Computed values

Hf8 N1 in P2/m by r²SCAN => formation energy -0.46 eV atom⁻¹
B2 Ge1 Ta2 in Pmmn by r²SCAN => magnetic moment 0.00 Bohr magnetons per atom
BaLaPdGe in Pmmn, (001) surface by r2SCAN+rVV10 => E_vac − EF 2.10 eV
As5 B8 P2 Sb1 in Pm by r²SCAN => cell volume per atom 13.6 Å^3/atom
Cu3 Ga3 Se2 Te4 in C2, H_i defect by the study of a defect in HSE06 (with r2SCAN+rVV10's lattice and size correction) => defect acceptor charge transition level (CTL) relative to EV from the HSE06 hybrid functional 0.74 eV, depth of the deepest CTL from the closest band edge (HSE06 hybrid functional) 0.66 eV, HSE06 donor level of Hi below the conduction band minimum 0.66 eV, HSE06 formation energy of H_i⁺ at the VBM (H2 gas reference) 1.32 eV
Ca1 In1 N2 Ni6 in Fm-3m by r²SCAN => modulus of elasticity in shear 54 GPa, Young's modulus of elasticity 148 GPa
Hf5 Pd16 Sc1 Si7 in I4mm by LDA => bulk modulus B0 209 GPa
Au3 Mg2 O6 Ta1 in C2/m by r²SCAN => modulus of elasticity in shear 50 GPa, Young's modulus of elasticity 133 GPa
WReAl2B2 in Amm2, interstitial H by r²SCAN => binding energy Eb of one inserted H atom -1.46 eV, relaxation volume of one H interstitial 2.9 Å3, change in total magnetization of the cell upon insertion of one H atom 0.00 μB
Ba2Ca3Bi3 in P63/mcm, face: (0 0 1) by a learned potential, on slabs that it relaxed and DFT didn't => average surface energy of the equilibrium crystal shape from slabs relaxed with a machine-learned potential rather than DFT 0.51 J m-2, Wulff area fraction of the main facet family from slabs relaxed with a machine-learning potential but not with DFT 54 %, Wulff shape flatness (MLIP-relaxed slabs, no DFT relaxation) 1.71, elongation of the equilibrium crystal shape from slabs relaxed with a machine-learned potential rather than DFT 1, sphericity of the equilibrium crystal shape from slabs relaxed with a machine-learning potential rather than DFT 0.92, relative area of the {001} form in the equilibrium morphology (slabs optimised with a machine-learning force field, not by DFT) 3 %
C3 Sb1 Sn1 Ta2 Zr2 in P3m1 by r²SCAN => magnetic moment 0.00 Bohr magnetons per atom
O8 V3 Zn1 in Ima2 by r2SCAN+U (remark: the magnetic order is undecided) => magnetic moment 0.08 Bohr magnetons per atom
NaBiS2 in Cmme by r2SCAN+rVV10 => magnetic moment 0.00 Bohr magnetons per atom
Ba8 Ca7 Gd1 Mo8 N1 O47 Sr8 in P1 by r²SCAN => energy above the convex hull of competing phases 16 meV per atom
Bi1 S3 Y1 in P2_13 by r2SCAN+rVV10 => ρ 4.96 g/cm3, energy above the convex hull of competing phases 72 meV per atom, E_coh per atom 4.58 eV atom⁻¹
B16 Mg1 N16 in P-6m2 by HISS => HISS-predicted energy gap 3.21 eV
Gd2 O15 W4 in P2_1/c by r2SCAN+rVV10 => modulus of elasticity in shear 29 GPa, Young's modulus of elasticity 72 GPa
Sm2Ge2O7 in Fd-3m by r²SCAN => modulus of elasticity in shear 114 GPa, Young's modulus of elasticity 291 GPa
CdIn2GeP4 in Pmn21, Sn on In's site by the study of a defect (r2SCAN, against HSE06's band edges) => ΔEf of the defect at midgap under optimal growth conditions for its formation 0.10 eV
vacancy-ordered double perovskite cesium hexaiodotellurate(IV), (111) slab by r²SCAN => ionization potential 6.01 eV
H1 Ir1 Ni2 Pt5 Si8 in Cm, ISPIN = 1 by r²SCAN => ρ 10.85 g/cm3, density of states at the Fermi energy 0.243 per eV per atom
trigonal tellurium by r2SCAN+rVV10 => ρ 6.19 g/cm3, E_coh per atom 2.51 eV atom⁻¹; vs measured: density = 6.1 g/cm³, cohesive energy = 47.6 kcal/mol
Na2Ba4C12H7 in P-3m1 by r2SCAN+rVV10 => bulk modulus B0 71 GPa
CsCo20As6 in P-3m1 by r²SCAN => largest site-resolved magnetic moment 1.92 μB, magnetic polarization J 1.10 T, magnitude of the spin polarization at the Fermi level 68 %, FM stabilisation energy against the most favourable competing order 51 meV per magnetic atom
In2 Si3 Te1 Ti1 Zr1 in Cmcm by r2SCAN+rVV10 => theoretical energy gap 0.00 eV
pyrochlore LHO by r²SCAN => modulus of elasticity in shear 95 GPa, Young's modulus of elasticity 241 GPa
B1 K1 Mg1 O3 in P2_13 by r²SCAN => ρ 2.58 g/cm3, energy above the convex hull of competing phases 3 meV per atom, E_coh per atom 5.50 eV atom⁻¹; vs measured: density = 2.543 g/cm³ (powder, X-ray density, X-ray diffraction)
plumbic oxide (PbO2) in P-3m1 by r²SCAN => ρ 8.73 g/cm3, energy above the convex hull of competing phases 148 meV per atom, E_coh per atom 3.65 eV atom⁻¹; vs measured: PbO2 (P42/mnm): cohesive energy = 970.7 kJ/mol (298.15 K, atomisation enthalpy at 298 K); PbO2 (tetragonal, P42/mnm): density = 9.37 g/cm³
sodium fluoride (NaF) in P6_3/mmc by r2SCAN+rVV10 => ρ 2.91 g/cm3, energy above the convex hull of competing phases 24 meV per atom, E_coh per atom 3.97 eV atom⁻¹; vs measured: NaF (Fm-3m): cohesive energy = 182 kcal/mol, or 3.95 eV per atom (six-coordinate structure); NaF (cubic, Fm-3m): density = 2.79 g/cm³ (single crystal, 298 K)
(10-2) Mg1 O2 V1 surface in P2/m by r²SCAN (remark: may be polar) => surface energy σ 1.25 J m-2
Ba3 O19 V6 in P1 by r²SCAN => theoretical minimum direct energy gap 2.74 eV
Cr1 Mg2 N4 S1 Zn2 in C2 by r²SCAN => theoretical minimum direct energy gap 1.61 eV